DFT results

Compound & Symmetry & Case & Theory & Remark & Result \\
\hline
AuGaSe2 & C2 & - & WC & - & formation energy -0.29 eV per atom \\
yttrium scandium indium nitride YScInN$_3$ & #44 & (001) plane strained biaxially by -1% & PET-OMat-S (machine-learned potential) & - & average volume per atom 12.9 Å³/atom \\
titanium niobium aluminum carbide TiNb$_2$AlC$_2$ & #156 & - & PET-OMat-S (machine-learned potential) & - & lowest ω$_{opt}$(Γ) (< 0 if imaginary) 65.05 1/cm \\
iridium germanide IrGe & #198 & same cell size and shape as CoGe & LDA & - & density of states within about 0.2 eV of the Fermi energy 0.097 states/eV per atom \\
silver zinc indium selenide AgZn$_2$InSe$_4$ & #121 & (001) plane strained biaxially by -1.5% & PET-OMat-S+D3(BJ) (machine-learned potential) & - & lowest ω$_{opt}$(Γ) (< 0 if imaginary) 35.88 1/cm \\
LuBr2Cl & P1 & - & rVV10 & doubtful & CBM effective mass 1.37 mₑ \\
Cu2ScInS3Te & P1 & - & vdW-DF3-opt2 & - & directionally averaged hole effective mass (harmonic mean) 0.354 mₑ \\
ordered Ta$_{0.5}$Nb$_{1.5}$WZn & #107 & - & PBEsol & - & theoretical E$_{gap}$ 0.00 eV \\